Calculated properties

Calculations on the Y-Mn-Co compound YMn26Co27 in Pm-3m with DFT-r2SCAN yield a formation energy per atom of -0.1 eV per atom.
Calculations on a (103)-oriented surface of Mn-Ru-Ir compound Mn2RuIr3 in P4/mmm with PET-MAD, on structures that it relaxed and DFT didn't (remark: on (103), next to Ir and Mn) yield a ΔE‡(N2* dissociation, MLIP//MLIP) of 0.67 eV, a MLIP transition-state energy for N2 dissociation on MLIP-relaxed structures of -0.18 eV and a MLIP energy of adjacent coadsorbed N2 fragments (MLIP-relaxed structures) of -2.33 eV.
Calculations on Ca2Al2Hf2O9 in Pbcn with DFT-HSE06 yield a computed direct gap Eg^dir of 6.84 eV.
Calculations on the potassium zirconium oxide KZr2O3 in P6_3/mmc with DFT-r2SCAN yield a formation energy per atom of -2.6 eV per atom.
With DFT-r2SCAN, we obtain for the cesium hafnium zirconium nitride CsHf6Zr3N12 in C2/m a formation energy per atom of -1.7 eV per atom.
Calculations on the barium magnesium germanide BaMg5Ge3 in Cmcm with DFT-r2SCAN yield a formation energy per atom of -0.4 eV per atom.
With DFT-r2SCAN, we obtain for the barium niobium oxide BaNb2O3 in Cmcm a computed VBM–CBM gap of 0.0 eV.
Calculations on the magnesium hafnium titanium nitride Mg2HfTiN4 in C2/c with r²SCAN+rVV10 yield a rigidity modulus of 157 GPa and a Young's modulus E of 375 GPa.
Calculations on BaAc7Sb5Te2Se in P4/mmm with r²SCAN+rVV10 yield a calculated density of 7.29 g/cc, an energy relative to the most stable decomposition products of 28 meV/atom, a cohesive energy of 4.87 eV per atom and a total DOS at the Fermi energy of 0.26 per eV per atom.
With DFT-r2SCAN, we obtain for a neutral oxygen-site vacancy in CaTh4(AsO4)6 in C2 (μ_O at the O-rich limit) a ΔEf of 2.1 eV.
Calculations on the barium lanthanum platinum silicide BaLaPt2Si6 in Amm2 with DFT-r2SCAN yield a rigidity modulus of 64 GPa and a Young's modulus E of 160 GPa.
With DFT-r2SCAN, we obtain for the zinc aluminum tin arsenide ZnAl3SnAs5 in C222 a calculated density of 4.45 g/cc, an energy relative to the most stable decomposition products of 38 meV/atom and a cohesive energy of 3.43 eV per atom.
Calculations on Cs2Zn5Te6 in P-4m2 with r²SCAN+rVV10 yield a rigidity modulus of 19 GPa and a Young's modulus E of 48 GPa.
Calculations on the hafnium tin oxide HfSnO3 in P2_1/c with DFT-r2SCAN yield a formation energy per atom of -2.8 eV per atom.
Calculations on half-Heusler TaCoSn with DFT-r2SCAN yield a calculated density of 11.48 g/cc, an energy relative to the most stable decomposition products of -110 meV/atom and a cohesive energy of 5.56 eV per atom.
With r²SCAN+rVV10, we obtain for IrSbTe in Pmn2_1 a K0 of 132 GPa.